[r2SCAN+rVV10 on r2SCAN geometries] cubic Mo (Im-3m), (100) cleavage through a layer of substitutional Zn on Mo sites, Γ_Zn = 2.52 nm⁻² (1 per 4 primitive 2D cells), cell charge q = 0, cleaved between atomic planes spaced by 1.58 Å (remark: not checked against measurements; r2SCAN probably overstates the clean faces' magnetism): change in the rigid work of separation per Zn atom (from the pure crystal's) = -2.26 eV, peak traction (in rigid separation, estimated at r2SCAN's peak opening) = 40.9 GPa, relative change in the peak traction (from the pure crystal's, estimated at r2SCAN's peak opening) = -8.3 %